Computed values

Q: What does GGA-PBEsol give for Sc2GaAlO6 (No. 187) (under biaxial strain of +1.5% in the (10-10) plane)?
A: The strain energy is 4.286 meV atom⁻¹ and the average in-plane stress (tensile positive) is 4.488 GPa.

Q: What does PET-OMAD-S (machine-learned potential) give for Nb6BiSb (Pm-3) (-0.5% biaxial strain in the (001) plane)?
A: The strain energy is 0.972 meV atom⁻¹ and the average in-plane stress (tensile positive) is -1.660 GPa.

Q: What does rigid-ion Morse (force field) give for ScAlO3 (R32) (-0.75% biaxial strain in the (10-10) plane)?
A: The strain energy is 1.404 meV atom⁻¹ and the average in-plane stress (tensile positive) is -2.992 GPa.

Task: estimate the PET-MAD-S 1.6+D3(BJ) (machine-learned potential) result for Tl2Ga2Se3Te (P3m1) (-2.4% uniaxial strain along [11-20]).
Answer: strain energy 2.889 meV atom⁻¹ and uniaxial stress (tension positive) -1.354 GPa

Task: estimate the GGA-PBE result for LaPt5 (No. 191) (+1.8% shear, axes [1-100] and [11-20]).
Answer: strain energy 1.191 meV atom⁻¹ and stress in shear 1.125 GPa

Q: What does GGA-PBEsol give for hexagonal-diamond Ge (P63/mmc) (+1% uniaxial strain along [11-20], other dimensions held)?
A: The strain energy is 0.952 meV atom⁻¹ and the uniaxial stress (tension positive) is 1.279 GPa.

Task: estimate the PET-OMat-S (machine-learned potential) result for NdGeSi (No. 74) (under biaxial strain of -3% in the (001) plane) (remark: doubtful: it relaxed to a cell whose proportions differ from the given one's by over 8%).
Answer: strain energy 11.79 meV atom⁻¹ and average in-plane stress (tensile positive) -3.207 GPa

Task: estimate the PET-OMat-S (machine-learned potential) result for SrZrNi4P4 (No. 12) (under biaxial strain of -1.5% in the (100) plane).
Answer: strain energy 4.402 meV atom⁻¹ and average in-plane stress (tensile positive) -3.412 GPa

Q: What does PBE+D3(BJ) give for CdZnSe2 (R3m) (+3% biaxial strain in the (0001) plane) (remark: doubtful: it includes the strain energy of another functional's geometry)?
A: The strain energy is 11.16 meV atom⁻¹.

Q: What does PET-MAD-S 1.6 (machine-learned potential) give for BaAl4 (No. 139) (under biaxial strain of -1.5% in the (100) plane)?
A: The strain energy is 3.931 meV atom⁻¹ and the average in-plane stress (tensile positive) is -1.808 GPa.

Task: estimate the SevenNet-0 (machine-learned potential) result for SrHfNi2Sb2 (No. 160) (uniaxial strain ε = -1% along [1-100]).
Answer: strain energy 0.612 meV atom⁻¹ and uniaxial stress (tension positive) -0.832 GPa

Q: What does SevenNet-l3i5 (machine-learned potential) give for Cd2SSe (No. 156) (under biaxial strain of +1.5% in the (0001) plane)?
A: The strain energy is 3.100 meV atom⁻¹ and the average in-plane stress (tensile positive) is 1.171 GPa.